r²SCAN gives the (100) facet of Zn7Al [I4/mmm, No. 139] (film 5.8 angstroms in thickness) an average distance from each atom to its closest neighbor of 2.702 angstrom, an extent of the slab's atomic coordinates along the surface normal of 3.966 angstrom and a shortest interatomic distance of 2.680 angstrom.
MS1 gives gallium replacing silicon (Ga_Si) in YMn2Si2 [I4/mmm, No. 139] (Ga doping level: 25%) a DOS within ~0.4 eV of EF of 0.529 states/eV per atom, a near-EF spin polarization of -31.41 %, a M_tot per cell of 8.713 μ_B and a maximum site-projected spin moment of 2.347 μ_B.
r²SCAN predicts that the (11-20) facet of Y4Ag2InGa [R-3m, No. 166] (film 5.1 angstroms in thickness) has a work function Φ of 3.5 eV.
HSE06 gives a neutral Rb vacancy (12-fold site) in Rb3NiO2 [P41212] (24-atom cell) (remark: doubtful) a calculated maximum bandgap in the neighbourhood of the Fermi energy of 0.837 eV.
LAK gives the (001) facet of RuSeTe [P21/c, No. 14] (film 12.3 angstroms in thickness) a conduction band minimum below the vacuum level of 4.0 eV.
PBEsol gives ScAlV2O8 [I-4m2, No. 119] an average volume per atom of 11 A^3/atom.
r²SCAN predicts that the neutral oxygen interstitial (O_i) in Ni6Zn2C [P4/mmm, No. 123] (36-atom cell, μi = μi(pure element)) has a defect formation enthalpy ΔHf of 0.4 eV.
r²SCAN gives zinc replacing cadmium (Zn_Cd) (site 1 of 3) in Cd3Hg5Se8 [Pm, No. 6] (1 out of 6) a length of lattice vector a of 7.512 angstrom, a b-axis lattice constant of 4.338 angstrom, a length of lattice vector c of 14.40 angstrom, a ⟨dNN⟩ (dopant site, 4-fold coordination) of 2.495 angstrom and a volumetric strain based on volume per atom of -1.448 %.
MS0 gives germanium replacing tin (Ge_Sn) in Ag2ZnSnS4 (silver zinc tin sulfide) [I-4, No. 82] (1 out of 4) (remark: doubtful: it includes the strain energy of another functional's geometry) a substitution energy of 0.0 eV.
BEEF-vdW predicts that the (100) facet of Fe2Pt2Ni3 [C2/m, No. 12] (film 12.2 angstroms in thickness) has a calculated band gap of 0.0 eV.
HISS predicts that the (010) facet of PdNiGe2 [P21/m, No. 11] (film 3.5 angstroms in thickness) has a calculated band gap of 0.0 eV.
HISS gives a 2D sheet of SnGeS2Se2 [P21/m, No. 11] (2L) (remark: doubtful) a me* of 0.30 m_0.